Computed values

formula	symmetry	theory	magnetic moment [Bohr magnetons per atom]
Sr₂IrGa	No. 160	rev-vdW-DF2	0.0
CdPb₂Bi₂	No. 139	r2SCAN+rVV10	0.0
NbReSi	No. 189	r²SCAN	0.0
CuGeAsS	No. 29	HSE	0.0
Ge2SiAs3	P-3m1	r2SCAN+rVV10	0.0
MgZrAl₂	No. 123	r²SCAN	0.0
TiWN₂	No. 123	r²SCAN	0.0
RbOH·H₂O	No. 36	optB86b-vdW	0.0
Sc₂SeS	No. 123	r²SCAN	0.0
chalcopyrite ZnSnP₂	No. 122	HSEsol	0.0
BaAgTeF	P4/nmm	r2SCAN+rVV10	0.0
tetragonal BiOBr	No. 129	HSE06+D3	0.0